With DFT (PBEsol), we obtain for Cu_3 supported on non-terminated Ge(100) with a p(2×2) buckled-dimer structure (best structure from the search, no reaction with the substrate) (remark: the same calculation in r2SCAN+rVV10 missed its lab check; an atom lies within the surface; may include a change of the surface itself; includes the cost of raising sunken adatoms to the surface) a binding energy per atom against isolated adatoms (positive if bound) of -0.18 eV and an energy to detach one atom as an isolated adatom of -0.42 eV.
With HSE06 on r2SCAN+rVV10 geometries, we obtain for rock salt GaN with As on 2.08% of the anion sites (Ga48N47As supercell, zero stress) (remark: not checked against measurements) a highest filled level relative to the wurtzite phase's (aligned at the anions) of 0.05 eV and a lowest empty level relative to the wurtzite phase's (aligned at the anions) of -1.36 eV.
Calculations on an O vacancy with 2 Al in place of 2 Hf beside it (charge 0; 1.3 Å into the monoclinic HfO2 from the interface; nearest its centre are O at 2.1 Å, Al at 2.2 Å and Al at 2.3 Å) in a stack of monoclinic HfO2(001) on amorphous SiO2 with PBEsol on HSE06 geometries (remark: atoms' shifts narrowly missed their lab check; one small model of the interface) yield an initial-state O 1s binding-energy shift caused by the defect (one atom 3.7 Å from the defect's centre) of -0.09 eV, an initial-state Si 2p binding-energy shift caused by the defect (one atom 3.9 Å from the defect's centre) of -0.02 eV, an initial-state O 1s binding-energy shift caused by the defect (one atom 3.9 Å from the defect's centre) of -0.06 eV, an initial-state O 1s binding-energy shift caused by the defect (one atom 4.0 Å from the defect's centre) of 0.21 eV, an initial-state Hf 4f binding-energy shift caused by the defect (one atom 4.2 Å from the defect's centre) of 0.05 eV and an initial-state Hf 4f binding-energy shift caused by the defect (one atom 5.0 Å from the defect's centre) of 0.05 eV.
With r2SCAN+rVV10, we obtain for a bilayer of SnSSe (Se-Sn-S from the bottom) on SnSe2 midway between AbC AcB and AbC BaC stacking (sites lettered from the bottom, anions in capitals, strained to a common lattice) (remark: not checked against measurements) an energy relative to AbC AcB stacking of 20.24 meV per unit cell, an interlayer spacing between the facing atomic planes of 3.279 Å and an electrostatic potential step (vacuum above minus below) of -298.9 mV.
Calculations on an In atom (bonded to 6 O; 3.99 Å from the defect) at interstitial H (charge +1; as a hydroxyl; nearest metals In at 2.3 Å, In at 2.5 Å, In at 2.8 Å, In at 2.8 Å and In at 2.8 Å) in amorphous In-Ga oxide (In:Ga = 2:1) with DFT (r2SCAN) (remark: not checked against measurements; a learned potential made the glass; without the cell's charged background, about 0.2 eV higher per unit of positive charge; with the core hole its sign may differ) yield an initial-state In 1s binding-energy shift (relative to its element's mean in the defect-free film) of -0.08 eV and an initial-state In 1s binding-energy shift (relative to the same atom without the defect) of 0.01 eV.
With DD-PBE0 on HSE06 geometries, we obtain for hafnium replacing gallium adjacent to beryllium replacing gallium in beta-Ga2O3 (charge +1, spin 1/2, on the Ga site with 4 O at a mean 1.84 Å and the Ga site with 6 O at a mean 2.00 Å, about C1 symmetry, nucleus: O with 1 Be at 1.61 Å and 2 Ga at 1.83 to 1.95 Å, 2.67 Å from the atom with the most spin) an isotropic ¹⁷O hyperfine coupling a of -2.69 MHz, an axial ¹⁷O hyperfine coupling b (A∥ = a + 2b) of -3.69 MHz, a quadrupole coupling eQVzz/h of ¹⁷O of 5.53 MHz and a net spin on the atom (in its Voronoi cell) of 0.019 electrons.
With DFT (PBEsol), we obtain for Pt randomly substituted for Ru in RuAl (space group Pm-3m, #221) (concentration 6% on the ruthenium sublattice, 2.8 per 100 sites overall) a root-mean-square displacement of the atoms from their lattice sites of 0.03 Å and a largest principal strain against the perfect crystal at equal volume (in any cell, uncertain by up to 2 points) of 0.1 %.
With ωB97M-V/SMD//B3LYP-D4, we obtain for the transition state in the aqueous cleavage of the Hf-O bond of HfF3-OHf(OH)3 (a cluster model of HfO2) by acid hydrolysis with H3O⁺ (3 further explicit waters, etchant at 1 mol/L, hydrolysis; at this point: Hf-O breaks) a Hf-O Wiberg bond order (bond to the leaving group) of 0.07, an intrinsic atomic orbital charge on the central Hf of 1.97 e and an intrinsic atomic orbital charge on the leaving O of -0.68 e.
Calculations on boron hopping between interstitial positions in Pd2Si (space group P-62m, #189) (fast-diffusion direction, little anisotropy, B2H6/H2 atmosphere at 1 bar per gas, dilute-limit model excluding compound formation) with PBEsol + harmonic transition-state theory on rescaled r2SCAN geometries and vibrations (remark: not checked against measurements; beyond the dilute limit, so only a formal value) yield a log10 of the permeability in atoms/(m s) (400 °C) of 11.4 and a log10 of the permeability in atoms/(m s) (800 °C) of 17.6.
Calculations on aqueous [TeOF(OH)2]⁻ (seesaw, singlet) with ωB97M-V/SMD//B3LYP-D4 with no outer waters yield an intrinsic atomic orbital charge on Te of 2.04 e, an intrinsic atomic orbital charge on the F ligand of -0.76 e, a mean intrinsic atomic orbital charge per hydroxide ligand of -0.56 e, an intrinsic atomic orbital charge on the oxo ligand of -1.16 e and an intrinsic atomic orbital charge on the most positive H of 0.397 e.
Calculations on an O atom (bonded to 2 In and 1 Zn; 2.78 Å from the defect) at an O vacancy (charge 0; the missing O was bonded to 2 In and 1 Zn; nearest metals Zn at 1.6 Å, In at 1.7 Å, In at 1.8 Å, In at 3.3 Å and Zn at 3.6 Å) in amorphous indium zinc oxide with an atomic In:Zn ratio of 1:2 with DFT (r2SCAN) (remark: such values missed their lab check; a learned potential made the glass) yield a quadrupole coupling C_Q of ¹⁷O of 5.57 MHz and a field-gradient asymmetry η of 0.67.
With RPBE//r2SCAN+rVV10, we obtain for the etch step *Ga + *OH + HF(g) + NH3(g) → *Ga-F + H2O(g) + NH3(g) (HF turning OH into H2O, with NH3 as the proton's relay) on GaN(0001), with OH on three in four of the top Ga atoms and H2O on the rest (1.05 nm² cell) (remark: not checked against measurements; the polar slab has an unscreened field; the surface is metastable, as it has a lower form) a co-adsorption energy of both molecules before reaction (negative if bound) of -0.56 eV, a reaction energy (from the separated reactants to the separated products) of -0.40 eV, a reaction energy (from the separated reactants to the separated products, at the best site found) of -0.47 eV, a reaction energy (from the separated reactants to the adsorbed products, before desorption) of -0.07 eV and a desorption energy of both gaseous products of -0.33 eV.
With LDA on rescaled PBEsol geometries, we obtain for the (553) surface of Pt (space group Fm-3m) (unreconstructed, vicinal to (111)) (remark: not checked against measurements) a work function of 5.85 eV. Experimentally, Pt (Fm-3m) has a work function of 5.4 eV (approximate).
Calculations on silver at the coincidence-lattice interface of rhodium (111) with the tantalum-terminated (0001) face of WC-type TaN (interfacial solute density of one atom per 1.00 nm², 16:13 surface cells in coincidence at 13.9°, TaN side strained by 1.5% and 1.5%) with RPBE (remark: the same calculation in r2SCAN missed its lab check; an idealized interface, with no sites tried inside the TaN; the conductor would break within itself first) yield a Rice-Wang change in the work of separation per solute atom (negative if embrittling) (solute on the Rh fracture surface) of -0.76 eV.
Calculations on one added atom of antimony in CoSi2 (space group Fm-3m, #225) (on a Si site, having kicked out the Si atom) with PBEsol + defect scattering theory (remark: not checked against measurements; less reliable, as a host atom has left its site; probably only metastable against splitting into two defects) yield a residual resistivity in the dilute limit of 15.6 μΩ cm per at.%.
With r2SCAN molecular dynamics, we obtain for one impact of a neutral 50 eV Ar atom on bare Mo(110) (incident at 75° from the normal, on a line that passes 1.79 Å from Mo at the top and 1.24 Å from Mo at the top, slab at 0 K) (remark: not checked against measurements; one trajectory, not a mean) a number of the slab's bonds left broken of 0.00.
With LAK on r2SCAN geometries, we obtain for a Ga atom (bonded to 4 O; 2.67 Å from the defect) at interstitial H (charge -1; as a hydroxyl; nearest metals Zn at 2.6 Å, Zn at 2.7 Å, Ga at 2.7 Å, In at 2.8 Å and Ga at 2.9 Å) in amorphous 1:3:2 indium-gallium-zinc oxide (remark: such values missed their lab check; a learned potential made the glass; metals trap two of the electrons, and in HSE06 such forms are almost never as stable as charge +1) a quadrupole coupling C_Q of ⁷¹Ga of 13.5 MHz.
Calculations on an N atom (in C10H24N3W; bonded to C and W, and to Ti of the surface) of the adsorbed product of the step W(NtBu)2(NMe2)2 → W(NtBu)2(NMe2)* + NMe2* on bare, unpassivated (100) TiN (surface coverage 0.86 nm⁻²) with r2SCAN on r2SCAN+rVV10 geometries (remark: the product may have lower forms) yield a Bader charge of N (ground state) of -1.27 e, a Bader charge of N (with the core hole, counting its charge) of -1.21 e and an adsorbate's gain of Bader electrons with the core hole (which overstates the charge transfer) of 0.86.
Calculations on the etch step (*N)2(*NH)SiCl + HF(g) + H2O(g) → (*N)2SiClF + *NH2 + H2O(g) (HF breaking the Si-N back bond (to *NH), with H2O as the proton's relay) on β-Si3N4(0001) surface with 6.0 Cl atoms and 6.0 NH groups per nm² (1.50 nm² supercell) with RPBE//r2SCAN+rVV10 (remark: not checked against measurements) yield a co-adsorption energy of both molecules before reaction (negative if bound) of -0.25 eV.
Calculations on B1 CaO with 2 substitutional Zn on the Ca sublattice per 16-formula-unit supercell (one quasi-random cell, stress-free, space group Fmm2, pseudocubic axes a ≤ b ≤ c) with r2SCAN+rVV10 (remark: not checked against measurements) yield a lattice constant a of 4.715 Å, a lattice constant b of 4.716 Å, a lattice constant c of 4.716 Å, a volume per formula unit of 26.21 Å³ and a largest deviation of a cell angle from 90° of 0.1 degrees.
Calculations on the etch step (*Cl)(*O)(*OH)2AlCl2 → the surface without it + AlCl3(g) (AlCl3 leaving; once the site has reacted with 3 HCl) on adsorbate-free amorphous Al2O3 (at the Al that starts bonded to O at 1.87, O at 1.94, O at 1.99, Cl at 2.25, Cl at 2.35 and Cl at 2.43 Å, whose 1.94 Å bond breaks, whose 1.87 Å bond breaks, whose 1.99 Å bond breaks, 1.11 nm² cell) with HSE06-D3(BJ)//r2SCAN+rVV10 (remark: not checked against measurements; one patch of a glass that a learned potential made) yield a reaction energy (to the separated products) of 2.80 eV and a desorption energy of the gaseous product of 2.63 eV.
Calculations on the reaction CCHCHCHCC* → CCCHCHCC* + H* on Si/Ti-terminated C54-TiSi2(131) (axes a < b < c) with optB88-vdW//rev-vdW-DF2 (remark: the same calculation in rev-vdW-DF2 missed its lab check; the surface itself rearranges; a much lower path may exist) yield an activation barrier from the adsorbed reactant of 1.52 eV.
With DFT (r2SCAN), we obtain for Ar trapped at a vacancy of Ti in TiSi (space group Pnma) (Ar next to 7 Si and 4 Ti) (remark: rough, from a coarse k-mesh) a relaxation volume of 15.3 Å³.
Calculations on sodium replacing magnesium adjacent to lithium replacing magnesium in periclase (MgO) (most stable configuration of each charge state) with HSEsol (remark: the supercell may bias an open shell's anisotropy; not checked against measurements) yield a slope of the formation energy with tensile biaxial strain in the (001) plane (charge 0, minimum over orientations) of -97 meV/%, a slope of the formation energy with tensile biaxial strain in the (001) plane (charge 0, maximum over orientations) of -82 meV/%, a slope of the formation energy with tensile strain under uniaxial stress along [110] (charge 0, minimum over orientations) of -90 meV/% and a slope of the formation energy with tensile strain under uniaxial stress along [110] (charge 0, maximum over orientations) of 0 meV/%.
With DFT (r2SCAN), we obtain for GaN in the flat-layer P6_3/mmc-type hexagonal structure (planarity imposed), with Zn on 12.5% and W on 4.17% of cation sites (relaxed lattice parameters and positions (zero stress), one Ga40Zn6W2N48 SQS, no configurational averaging) (remark: not checked against measurements) an energy relative to the wurtzite phase of 375.1 meV per formula unit.
With harmonic transition-state theory on RPBE//rev-vdW-DF2, we obtain for the MoO(NH3)Cl4(ad) → MoO(HCl)(NH2)Cl3(ad) step on the Mo/N termination of β-Mo2N(001) a log10 of the backward rate constant in s⁻¹ (300 °C) of 10.2.
With rev-vdW-DF2, we obtain for the band of the antisymmetric Mo-O stretch of O bonded to Mo and Si (mixed with the Si-O stretch of O bonded to Mo and Si; one mode per cell) at the reacting site after the step O-H* + O-MoO2Cl* → (O)2MoO2* + HCl (earlier: MoO2Cl2 binds at O-H and loses Cl as HCl) on Si(100)-(2×1) with 0.5 ML OH and 0.5 ML H (one of each on every dimer, OH all on one side of the row) (1.2 nm² supercell) (remark: not checked against measurements; the product may have lower forms) an infrared intensity (per cell, field normal to the surface) of 0.0 km/mol.
With HSE06 on r2SCAN geometries, we obtain for a Zn atom (bonded to 4 O at 1.94 to 2.08 Å) in amorphous In-Ga-Zn oxide (In:Ga:Zn = 3:2:1) (defect-free, quenched sample 5) (remark: such values missed their lab check; a learned potential made the glass) a quadrupole coupling C_Q of ⁶⁷Zn of 22.0 MHz.
Calculations on interstitial hydrogen close to the interface between Al2O3 and Al0.25Ga0.75N(0001) (5.0 Å into the Al0.25Ga0.75N from interface 2, the N face, (000-1), of Al0.25Ga0.75N against Al2O3, bonded to 1 N at charge +1, bonded to 1 Al + 2 Ga at charge -1) with TASK (remark: one site in one model; a metastable level in HSE06; the same calculation in HSE06 missed its lab check) yield a transition level above valence band of Al0.25Ga0.75N (+1/0) of 3.53 eV and a transition level above valence band of Al0.25Ga0.75N (0/-1) of 1.54 eV.
With hybrid DFT (HSE06), we obtain for N_i near the SiO2/Si3N4 interface (1.1 Å into the amorphous SiO2 from interface 2, bonded to 1 N + 1 Si at charge +1, bonded to 3 Si at charge -3, Fermi level at the VBM of amorphous Si3N4, against N2 molecules) (remark: one site in one model; not checked against measurements) a formation energy (charge 0) of 3.54 eV and a formation energy (charge -1) of 4.06 eV.
Calculations on the surface step H2* + Cl* → HCl* + H* on the mixed Al/Sc-terminated Al3Sc(111) surface carrying 8.6 preadsorbed Cl per nm² (1.16 nm² surface supercell) with harmonic transition-state theory on rev-vdW-DF2 (remark: this method missed its lab check on clean surfaces' barriers) yield a log10 of the forward rate constant in s⁻¹ (200 °C, per site at unit coverages) of -3.9, a log10 of the forward rate constant in s⁻¹ (300 °C, per site at unit coverages) of -1.6, a log10 of the forward rate constant in s⁻¹ (400 °C, per site at unit coverages) of 0.0 and a log10 of the backward rate constant in s⁻¹ (300 °C, per site at unit coverages) of 7.7.
With DFT (r2SCAN), we obtain for an O atom (bonded to 2 In and 2 Zn; 3.13 Å from the defect) at an O vacancy holding one H (charge +1; as H on metal; the missing O was bonded to 2 In and 1 Zn; nearest metals Zn at 2.0 Å, In at 2.1 Å, In at 2.5 Å, Zn at 2.8 Å and Zn at 3.2 Å) in amorphous indium zinc oxide with an atomic In:Zn ratio of 1:5 (remark: not checked against measurements; a learned potential made the glass; without the cell's charged background, about 0.2 eV higher per unit of positive charge; with the core hole its sign may differ) an initial-state O 1s binding-energy shift (relative to its element's mean in the defect-free film) of 0.18 eV and an initial-state O 1s binding-energy shift (relative to the same atom without the defect) of 0.05 eV.